Computed values

dehydrated a-SiO2 (strained, exposed Si sites, 1.4 free OH nm⁻²), C atom (bonded to 3 H and Si; one of 3 alike) of intact adsorbed SiMe3(NEt2), coverage 0.69 per nm²; HSE06 ΔSCF on r²SCAN+rVV10 geometries (remark: not checked against measurements; one small patch, and a learned potential made the glass; the surface is metastable, as it has a lower form); core-level C 1s binding-energy shift (relative to C bonded to 3 H and Si in gaseous SiMe3(NEt2)) 0.93 eV
COS/Ru(0001), clean surface, coverage 0.99 per nm², intact; rev-vdW-DF2 (remark: at best metastable, as a reacted form is lower in r2SCAN+rVV10); length of the shortest adsorbate-to-surface S-Ru bond 2.41 Å
hydroxylated monoclinic HfO2 (001) facet with 7.6 μ-OH groups per nm², Hf atom (in C9H24HfN3; bonded to 3 N, and to 3 O of the surface) of the adsorbed product of the step O-H* + Hf(NEtMe)4 → O-Hf(NEtMe)3* + HNEtMe, coverage 0.95 per nm²; HSE06 ΔSCF on r²SCAN+rVV10 geometries (remark: not checked against measurements; the product may have lower forms; less sure for a transition metal in a compound); ΔEB(Hf 4f7/2) relative to Hf with 4 N nearest neighbors in gas-phase Hf(NEtMe)4 0.52 eV
Si(100)(2×1)-H, one H atop each dimer atom, etch step (*Si)Si(OH)3 + HF(g) → *SiH + SiF(OH)3(g) (HF breaking the last Si-Si back bond; once the site has reacted with 2 H2O), 1.18 nm² cell; r²SCAN+rVV10; difference in zero-point energy between the transition state and the adsorbed state (TS minus adsorbed) -0.14 eV; ZPE correction to the transition-state energy (vs. separated reactants) -0.04 eV; ZPE correction to E_ads before reaction 0.1 eV; difference in zero-point vibrational energy between the separated products and the separated reactants 0.00 eV
thermal ALD of TiAl on Al-terminated γ-TiAl(110) from Ti(CH3CH(CH3)O)4, then AlH(CH3)2, doses: 10 Pa for 2 s then 100 Pa for 10 s, with 5 s purges; a mean-field microkinetic model on r²SCAN+rVV10//rev-vdW-DF2 (worse than guessing on published processes) (remark: this model missed its lab check; the model has no sink for the precursor's carbon, so any that stays limits growth; saturation is unsure, as dense layers rebuild the surface; the slab's lower magnetic state isn't used; no growth of TiAl, with solid TiH2 favoured; that may be false, as this functional puts deposition too far uphill); net Al loading per cycle at T = 100 °C 0.00 atoms/nm²; net Ti loading per cycle at T = 100 °C 0.00 atoms/nm²
pristine W(110), reaction MoCp2H2 → MoH(C5H5)2* + H* (MoCp2H2 = bis(cyclopentadienyl)dihydridomolybdenum), 1.13 nm² cell; r²SCAN+rVV10 (remark: this method missed its lab check on barriers; the adsorbed molecule has a nearly broken bond); energy barrier with respect to the adsorbed state 0.40 eV
the gas-phase dissociative electron attachment e⁻ + TaCl5(NCMe) → TaCl4(NCMe) + Cl⁻, NCMe: acetonitrile; B2GP-PLYP-D3(BJ)//ωB97X-D3(BJ) (remark: not checked against measurements); thermodynamic energy threshold E_thr at 0 K 0.19 eV
Si-terminated IrSi(011) slab (axes b < a < c) carrying adsorbed SiH2F2; detailed balance with unit sticking on r²SCAN+rVV10//rev-vdW-DF2 (remark: the same calculation in rev-vdW-DF2 missed its lab check on binding energies; some starts fell apart, so it may be short-lived); log10 of the rate constant for desorption in s⁻¹ at 200 °C 11.9; log10 of the rate constant for desorption in s⁻¹ at 300 °C 12.4; log10 of the rate constant for desorption in s⁻¹ at 400 °C 12.6